Crystal, Space group, System, Functional, Result
Ba3VO5, I4/mcm, -, r²SCAN+U, magnetic moment per atom 0.00 μ_B/atom
CaMn₂Sb₂, P-3m1, for T = 300 K, r²SCAN+rVV10, force from third-order IFCs as % of that from second-order IFCs at classical thermal displacements 22; percent 4-phonon contribution to τ⁻¹ of heat-carrying phonons 10; off-diagonal contribution to lattice thermal conductivity in percent 1
Na₂CuV₂O₄F₆·2H₂O, P2₁/c, -, r²SCAN and HSE06, electronic dielectric constant 2.70; vibrational part of the static dielectric constant 4.91; optical refractive index 1.64; linear birefringence 0.178; electronic zero-frequency reflectivity R(0) 0.059; αe 18.8 Å³ per formula unit
GaAl₃O₆, P-1, for T = 600 K, r2SCAN, lattice thermal conductivity κL in the a direction 9.7 W/m-K; lattice thermal conductivity κl in the b direction 12 W/m-K; c-axis lattice thermal conductivity 8.7 W/m-K